| compound | system | functional | remark | result |
|---|---|---|---|---|
| gaseous SF2Cl⁻ | singlet, anion of: chlorodifluorosulfur | ωB97X-D3(BJ) | - | zero-point energy 0.144 eV |
| gaseous V(OMe)3⁺ | doublet, cation of: trimethoxovanadium | ωB97X-D3(BJ) | - | zero-point energy 3.445 eV |
| gaseous VO2Cl | name: chlorodioxovanadium | ωB97X-D3(BJ) | - | zero-point energy 0.212 eV |
| gaseous ZrF(NMe2)⁻ | doublet, anion of: (dimethylamido)fluorozirconium | ωB97X-D3(BJ) | - | zero-point energy 2.234 eV |
| gaseous TeMe2⁻ | doublet, anion of: dimethyltellurium | ωB97X-D3(BJ) | the ion is at best metastable | zero-point energy 1.874 eV |
| gaseous NiCl2(NH3)⁺ | doublet, cation of: amminedichloronickel | ωB97X-D3(BJ) | a ground state's spin is unsure | zero-point energy 1.129 eV; lowest harmonic frequency 49 cm⁻¹; largest harmonic wavenumber 3552 cm⁻¹ |
| gaseous Ni(OH)(Me-amd)⁻ | doublet, anion of: (N,N'-dimethylacetamidinato)(hydroxo)nickel | ωB97X-D3(BJ) | - | zero-point energy 3.849 eV |
| gaseous Al(OMe)3⁺ | doublet, rearranged, cation of: trimethoxoaluminium | ωB97X-D3(BJ) | - | zero-point energy 3.429 eV |
| gaseous SbEt2 | name: diethylantimony | ωB97X-D3(BJ) | - | zero-point energy 3.561 eV |
| gaseous Ta(SiH3)F4⁻ | doublet, anion of: tetrafluoro(silyl)tantalum | ωB97X-D3(BJ) | - | zero-point energy 0.845 eV |
| gaseous GaMe3(CO)⁺ | doublet, cation of: carbonyltrimethylgallium | ωB97X-D3(BJ) | - | zero-point energy 3.072 eV |
| gaseous WEtCl5⁻ | doublet, anion of: pentachloro(ethyl)tungsten | ωB97X-D3(BJ) | - | zero-point energy 1.932 eV |